Computed values

bare monoclinic HfO2(-111), N atom (bonded to H, N and C) of intact adsorbed benzotriazole, coverage 0.76 per nm² | HSE06 ΔSCF on r2SCAN+rVV10 geometries (remark: not checked against measurements; at best metastable, as a reacted form is lower) | core-level N 1s binding-energy shift (relative to N bonded to H, C and N in gaseous benzotriazole): 0.84 eV
BN (boron nitride) (F4̄3m), magnesium substitutional on boron adjacent to a vacant nitrogen site, charge +2, atom: N with 3 B at 1.50 to 1.52 Å and 1 Mg at 1.90 Å, 1.9 Å from the defect | PBEsol ΔSCF on r2SCAN geometries (remark: such values missed their lab check) | N 1s BE shift vs. pristine crystal: -0.48 eV
fully strained Al₀.₂₅Ga₀.₇₅N epilayer on GaN(0001), N atom (bonded to 4 Ga at 1.89 to 1.99 Å; 3.2 Å from the defect's centre; 1.6 Å into the GaN from the interface at the Ga face (0001) of GaN) at an N vacancy with added H (charge +2; 1.4 Å into the GaN from the interface at the Ga face (0001) of GaN) in a stack | r2SCAN ΔSCF on HSE06 geometries (remark: atoms' shifts narrowly missed their lab check; one small model of the interface; the alloy is an ordered stand-in; the passivant doesn't stay bonded at the defect) | N 1s BE shift (reference: mean line position inside defect-free GaN): 0.90 eV
clean (100)-oriented TiN surface, N atom (bonded to 2 C and Sn; N-C 1.44 Å, N-Sn 2.02 Å) of intact adsorbed Sn(NMe2)4, coverage 0.86 per nm² | r2SCAN ΔSCF on r2SCAN+rVV10 geometries (remark: not checked against measurements; at best metastable, as a reacted form is lower; the hole is probably overscreened in this small cell; a charge-transfer final state, so the main line may lie higher) | vacuum-referenced N 1s binding-energy shift (using the adsorbate-free surface work function) relative to N bonded to 2 C and Sn in gaseous Sn(NMe2)4: -1.13 eV | final-state (screening) part of the N 1s shift (relative to N bonded to 2 C and Sn in gaseous Sn(NMe2)4, after adding the adsorbate-free surface's work function): -1.47 eV
α-cristobalite-type SiO₂(101) with a surface fluorine concentration of 4.9 × 10¹⁸ atoms m⁻², N atom (in C9H17N2Zr; bonded to 2 C and Zr; one of 2 alike) of reacted ZrCp(NMe2)3 (split into C9H17FN2Zr (with F from the slab, with no bond to the surface) and C2H6N (on Si)), coverage 0.61 per nm² | PBEsol ΔSCF on r2SCAN+rVV10 geometries (remark: not checked against measurements; other products may be lower) | ΔBE N 1s vs. isolated ZrCp(NMe2)3 molecule (N bonded to 2 C and Zr, 3-atom average): 0.48 eV
TaN(001)/a-HfO₂/TaN(001) MIM structure with 4.8 added oxygen atoms per nm², N atom (bonded to 5 Ta at 2.08 to 2.22 Å; 2.1 Å from the defect's centre; 1.5 Å into the electrode from the electrode's outer plane) at interstitial H (3.2 Å into the electrode from the electrode's outer plane) in a stack | LAK ΔSCF on r2SCAN geometries (remark: atoms' shifts narrowly missed their lab check; one small model of the interface; the stack has a lower, rebuilt form) | ΔBE (N 1s, same atom, with defect minus without): -0.89 eV
ZnO(0001) (wurtzite, hydroxylated, 5.6 bridging OH/nm²), N atom (in C7H19N2Sn; bonded to 2 C and Sn, and to Zn of the surface; one of 2 alike) of the adsorbed product of the step O-H* + Sn(iPr)(NMe2)3 → O-Sn(iPr)(NMe2)2* + HNMe2, coverage 0.92 per nm² | PBEsol ΔSCF on r2SCAN+rVV10 geometries (remark: not checked against measurements; the slab has an unscreened polarization field; the product may have lower forms) | core-level N 1s binding-energy shift (relative to N bonded to 2 C and Sn in gaseous Sn(iPr)(NMe2)3): -1.71 eV
surface-hydroxylated bixbyite-structured In₂O₃(111) bearing 3.4 bridge-bonded OH per nm², N atom (in C9H17N2Zr; bonded to 2 C and Zr) of the adsorbed product of the step O-H* + ZrCp(NMe2)3 → O-Zr(C5H5)(NMe2)2* + HNMe2, coverage 0.56 per nm² | HSE06 ΔSCF on r2SCAN+rVV10 geometries (remark: not checked against measurements; the product may have lower forms) | ΔBE N 1s vs. isolated ZrCp(NMe2)3 molecule (N bonded to 2 C and Zr, 3-atom average): -0.21 eV
clean (110)-oriented InP surface, N atom (bonded to 2 C and Hf; one of 2 alike) of intact adsorbed HfCp(NMe2)3, coverage 0.68 per nm² | r2SCAN ΔSCF on r2SCAN+rVV10 geometries (remark: not checked against measurements) | N 1s core-level shift (CLS) vs. N bonded to 2 C and Hf in gas-phase CpHf(NMe2)3, averaged over 3 such atoms: 0.44 eV | initial-state component of the N 1s core-level shift (CLS) with respect to N bonded to 2 C and Hf in the free HfCp(NMe2)3 molecule, averaged over the 3 such atoms: 1.46 eV | core-hole screening contribution to the nitrogen 1s shift relative to N bonded to 2 C and Hf in gaseous HfCp(NMe2)3, mean of 3 such atoms: -1.02 eV
surface-hydroxylated anatase TiO₂(001) (4.7 OH_t/nm²), N atom (bonded to 2 C and Hf, and to Ti of the surface) of intact adsorbed HfCp(NMe2)3, coverage 0.78 per nm² | r2SCAN ΔSCF on r2SCAN+rVV10 geometries (remark: not checked against measurements; the real surface's full reconstruction is left out; at best metastable, as a reacted form is lower) | N 1s core-level shift (CLS) vs. N bonded to 2 C and Hf in gas-phase CpHf(NMe2)3, averaged over 3 such atoms: 0.93 eV | initial-state component of the N 1s core-level shift (CLS) with respect to N bonded to 2 C and Hf in the free HfCp(NMe2)3 molecule, averaged over the 3 such atoms: 2.23 eV | core-hole screening contribution to the nitrogen 1s shift relative to N bonded to 2 C and Hf in gaseous HfCp(NMe2)3, mean of 3 such atoms: -1.30 eV
pristine Ta(110), N atom (in C6H18HfN3; bonded to 2 C and Hf, and to Ta of the surface; one of 2 alike) of the adsorbed product of the step Hf(NMe2)4 → Hf(NMe2)3* + NMe2*, coverage 0.81 per nm² | PBEsol ΔSCF on r2SCAN+rVV10 geometries (remark: not checked against measurements; the product may have lower forms) | N 1s core-level shift relative to N bonded to 2 C and Hf in gas-phase Hf(NMe2)4 (adsorbate-free surface's work function added): 0.59 eV
bare diamond(100), with symmetric dimers (2×1), N atom (bonded to 2 C) of intact adsorbed pyridine, coverage 0.99 per nm² | HSE06 ΔSCF on r2SCAN+rVV10 geometries (remark: not checked against measurements; less sure, as electrons probably drifted into a level that the hole pulls down) | core-level binding-energy shift of N 1s with respect to N bonded to 2 C in pyridine vapor: -0.75 eV